Simulation summary

* TiCl4 adsorbed on bare Ge(111), with adatoms and rest atoms (2×2), molecular adsorbate, areal density 0.60 nm⁻²: r2SCAN+rVV10 (remark: this method missed its lab check; at best metastable, as a reacted form is lower in r2SCAN+rVV10) adsorption energy (negative if bound) -0.82 eV
* RuO4 adsorbed on Al-terminated RuAl(100) precovered with 4.7 C2H5 per nm², 1.07 nm² cell: r2SCAN+rVV10//rev-vdW-DF2 (remark: the same calculation in rev-vdW-DF2 missed its lab check on clean surfaces; the layer rearranges into a higher form than its reference, and a lower one may exist) adsorption energy E_ads (negative = bound) -6.94 eV
* CH3CCH adsorbed on Mo/Si-terminated tetragonal MoSi2(110): r2SCAN+rVV10//rev-vdW-DF2 (remark: the same calculation in rev-vdW-DF2 missed its lab check) adsorption energy E_ads (negative = bound) -3.16 eV, formation energy with CH4(g) and H2(g) as reference states 2.15 eV
* propane adsorbed on α-cristobalite SiO2(101) with 4.9 single silanols per nm², molecular adsorbate, areal density 0.61 nm⁻²: r2SCAN+rVV10 (remark: this method missed its lab check) adsorption energy (negative if bound) -0.31 eV
* H2O adsorbed on GaN(0001), with H on three in four of the top Ga atoms, coverage 0.95 per nm², intact: RPBE-D3//r2SCAN+rVV10 (remark: not checked against measurements; the slab has an unscreened polarization field) adsorption energy (negative if bound) -1.09 eV
* Ru(Me-amd)2(CO)2 adsorbed on Ru(10-15) precovered with 5.9 CO per nm², 1.69 nm² cell, Me-amd: N,N'-dimethylacetamidinate: optB88-vdW//rev-vdW-DF2 (remark: the same calculation in rev-vdW-DF2 missed its lab check on clean surfaces) adsorption energy E_ads (negative = bound) -4.94 eV
* TiI4 on the hydroxylated (-111) facet of monoclinic-phase HfO2 bearing both terminal (2.3 nm⁻²) and bridging (2.3 nm⁻²) OH, molecular adsorbate, areal density 0.76 nm⁻²: ωB97M-V//r2SCAN+rVV10 (remark: not checked against measurements; a bond of the surface opens) adsorption energy (negative if bound) -2.92 eV
* Br-precovered (8.8 atoms/nm²), Si-terminated C54-TiSi2(111) with adsorbed SiH2Cl2, in-plane cell area 1.36 nm²: optB88-vdW//rev-vdW-DF2 (remark: the same calculation in rev-vdW-DF2 missed its lab check on clean surfaces; the surface itself rearranges; the layer rearranges into a lower form than its reference; the search may have missed a lower arrangement of the layer; may include a further rebuilding of the surface; the layer is metastable) adsorption energy E_ads (negative = bound) -0.41 eV
* CF2 adsorbate on a clean wurtzite ZnO(10-10) slab, molecular adsorbate, areal density 0.75 nm⁻²: ωB97M-V//r2SCAN+rVV10 (remark: not checked against measurements; a bond of the surface opens) adsorption energy (negative if bound) -2.20 eV
* B(NMe2)3 adsorbed on hydroxylated α-Al2O3(0001), with 15.3 bridging OH per nm², coverage 0.73 per nm², intact: rev-vdW-DF2//r2SCAN+rVV10 (remark: not checked against measurements) adsorption energy (negative if bound) -0.64 eV
* AlMeCl2 adsorbed on Si(100)-(2×1), with one OH and one H on each dimer, and every OH on the same side of the row, molecular adsorbate, areal density 0.85 nm⁻²: rev-vdW-DF2//r2SCAN+rVV10 (remark: not checked against measurements; counts from the monomer, though the vapour can be largely dimers) adsorption energy (negative if bound) -1.68 eV
* Al(dmap)I2 adsorbed on Al-terminated θ-CuAl2(001), dmap: 1-dimethylamino-2-propoxide: r2SCAN+rVV10//rev-vdW-DF2 (remark: the same calculation in rev-vdW-DF2 missed its lab check; some starts fell apart, so it may be short-lived) adsorption energy E_ads (negative = bound) -2.18 eV, formation energy (against Al(s), CH4(g), H2O(g), NH3(g), HI(g) and H2(g)) -1.06 eV
* atomic Cl adsorbed on GaAs(100)-(2×2), ending in As-S pairs, coverage 0.78 per nm²: r2SCAN+rVV10 (remark: not checked against measurements) adsorption energy (negative if bound) -2.23 eV, energy of adsorption from half an isolated Cl2 molecule -0.92 eV
* Al(dmap)(CH3)2 adsorbed on Al/Ni-terminated NiAl(110), dmap: 1-dimethylamino-2-propoxide: r2SCAN+rVV10//rev-vdW-DF2 (remark: the same calculation in rev-vdW-DF2 missed its lab check) adsorption energy E_ads (negative = bound) -1.53 eV, E_f [Al(s)/CH4(g)/H2O(g)/NH3(g)/H2(g) references] 3.25 eV
* Ru(EtCp)2 adsorbed on bare anatase TiO2(101), molecular adsorbate, areal density 0.52 nm⁻²: ωB97M-V//r2SCAN+rVV10 (remark: not checked against measurements) adsorption energy (negative if bound) -1.00 eV
* EtCpH adsorbed on the Rh(211) surface, EtCpH: 1-ethylcyclopentadiene: optB88-vdW//rev-vdW-DF2 (remark: the same calculation in rev-vdW-DF2 missed its lab check) adsorption energy E_ads (negative = bound) -2.93 eV, formation energy with CH4(g) and H2(g) as reference states 4.16 eV
* [CH3][N]1[SiH]2[N]([CH3])[C]12[CH3] adsorbed on Ir(111): r2SCAN+rVV10//rev-vdW-DF2 (remark: the same calculation in rev-vdW-DF2 missed its lab check; a pose with a barely broken bond is lower; some starts fell apart, so it may be short-lived) adsorption energy E_ads (negative = bound) -4.61 eV, E_form using CH4, NH3, SiH4 and H2 gases as references 1.60 eV
* SiI3N(C(CH3)(NCH3))(CH3) on Si-terminated CoSi2(111): optB88-vdW//rev-vdW-DF2 (remark: the same calculation in rev-vdW-DF2 missed its lab check; a lower, chelated state may have been missed) adsorption energy E_ads (negative = bound) -0.86 eV, formation energy relative to CH4(g), NH3(g), SiH4(g), HI(g) and H2(g) 0.84 eV
* NiCp2 adsorbed on β-Si3N4(0001) with 6.0 NH2 and 6.0 NH per nm², coverage 0.67 per nm², intact: rev-vdW-DF2//r2SCAN+rVV10 (remark: not checked against measurements) adsorption energy (negative if bound) -0.44 eV
* Cl adatom on the Si-terminated (111) surface of NiSi2: optB88-vdW//rev-vdW-DF2 (remark: the same calculation in rev-vdW-DF2 missed its lab check) adsorption energy E_ads (negative = bound) -3.57 eV, formation energy with HCl(g) and H2(g) as reference states -1.36 eV
* NH2 on Si0.5Ge0.5(100)-(2×1):Cl, one Cl on every dimer atom, molecular adsorbate, areal density 0.82 nm⁻²: RPBE-D3//r2SCAN+rVV10 (remark: not checked against measurements; distant slab atoms move, so it may depend on the cell's size; one random arrangement of the alloy; at best metastable, as a reacted form is lower in r2SCAN+rVV10; a bond of the surface opens) adsorption energy (negative if bound) -1.87 eV
* MoO2Cl2 adsorbed on bare In0.5Ga0.5As(110), coverage 0.69 per nm², intact: RPBE-D3//r2SCAN+rVV10 (remark: the same calculation in r2SCAN+rVV10 missed its lab check; the alloy is an ordered stand-in) adsorption energy (negative if bound) -1.33 eV
* SiMe3(NHSiMe3) adsorbed on bare InP(110), coverage 0.68 per nm², intact: rev-vdW-DF2//r2SCAN+rVV10 (remark: the same calculation in r2SCAN+rVV10 missed its lab check) adsorption energy (negative if bound) -0.80 eV
* hexafluorobutadiene adsorbed on fluorinated monoclinic ZrO2(-111), with 18.0 F per nm², molecular adsorbate, areal density 0.75 nm⁻²: rev-vdW-DF2//r2SCAN+rVV10 (remark: not checked against measurements; the surface is metastable, as it has a lower form) adsorption energy (negative if bound) -0.42 eV
* SiHF3* on Co/Si-terminated CoSi(100): optB88-vdW//rev-vdW-DF2 (remark: the same calculation in rev-vdW-DF2 missed its lab check) adsorption energy E_ads (negative = bound) -1.15 eV, E_f [HF(g)/SiH4(g)/H2(g) reference] -5.22 eV
* SiH2I2 adsorbate on Mo(111): RPBE//rev-vdW-DF2 (remark: the same calculation in rev-vdW-DF2 missed its lab check; some starts fell apart, so it may be short-lived) adsorption energy E_ads (negative = bound) -0.21 eV, E_f [HI(g)/SiH4(g)/H2(g) reference] -1.43 eV
* atomic Cl coadsorbed with a pre-existing C6H6 adlayer (3.0 nm⁻²) on Si-terminated Mo3Si(110), in-plane cell area 2.03 nm²: r2SCAN+rVV10//rev-vdW-DF2 (remark: the same calculation in rev-vdW-DF2 missed its lab check on clean surfaces) adsorption energy E_ads (negative = bound) -3.50 eV
* Si2Cl6/β-Ga2O3(010) (clean surface), molecular adsorbate, areal density 0.73 nm⁻²: RPBE-D3//r2SCAN+rVV10 (remark: not checked against measurements; partly dissociated, with a bond stretched by over 18%; the surface is metastable, as it has a lower form; at best metastable, as a reacted form is lower in r2SCAN+rVV10) adsorption energy (negative if bound) -1.93 eV
* AlCl3/ZrN(100) adsorption system with a bare substrate, molecular adsorbate, areal density 0.73 nm⁻²: rev-vdW-DF2 (remark: the same calculation in r2SCAN+rVV10 missed its lab check; counts from the monomer, though the vapour can be largely dimers) adsorption energy (negative if bound) -3.24 eV
* acetylacetone (enol) adsorbed on a free monolayer of MoS2, with one top S in 16 missing, coverage 0.72 per nm², intact: RPBE-D3//r2SCAN+rVV10 (remark: not checked against measurements) adsorption energy (negative if bound) -0.56 eV